* NiPt (space group P-3m1): PBE calculated band gap 0.00 eV; vs experiment: Pt0.5Ni0.5 (alloy, disordered fcc, Fm-3m): band gap 0 eV (a metal, no gap)
* NiAuAg6In4 (space group Cm): PBEsol lattice constant a 10.07 Å, lattice constant b 9.557 Å, lattice constant c 5.069 Å, density 10.67 g/cm³, mean distance to the nearest neighbour 2.814 Å, β of the conventional cell 119.6 °